DFT results

transition-state theory on r²SCAN+rVV10 (no better than guessing on published processes) run on bare Mo(110) versus amorphous SiO2 with 4.1 Si-CH3 per nm², initial uptake of MoCl5 after the inhibitor (dimethylamino)trimethylsilane (100 Pa; a full layer wherever it stays), precursor at 10 Pa (remark: this method missed its lab check on sticking probabilities; first steps on ideal surfaces, not a film's selectivity; one patch of a glass that a learned potential made; the limits are for a further step that takes 1 s or no time; the slab may have a lower form; this approach missed its lab check on selectivity; uptake on Mo(110) may be too high) finished: lower limit of log10 of the uptake rate on Mo(110) over that on methylated SiO2 (250 °C) = 18.3, lower limit of log10 of the uptake rate on Mo(110) over that on methylated SiO2 (400 °C) = 15.4, lower limit of log10 of the uptake rate on Mo(110) over that on methylated SiO2 (550 °C) = 13.5, upper limit of log10 of the uptake rate on Mo(110) over that on methylated SiO2 (250 °C) = 21.9, upper limit of log10 of the uptake rate on Mo(110) over that on methylated SiO2 (400 °C) = 18.2, upper limit of log10 of the uptake rate on Mo(110) over that on methylated SiO2 (550 °C) = 15.8